DFT (PBE) predicts that MnFeNi(11-20) surface (P3m1, no. 156) (3.6 Å film) (remark: doubtful: it includes the strain energy of another functional's geometry) has an E_surf of 2.8 J m⁻². DFT (PBE) predicts that YSc2N3 (Immm, no. 71) (remark: without LO-TO splitting) has a highest-frequency Γ mode without LO–TO splitting of 534 1/cm.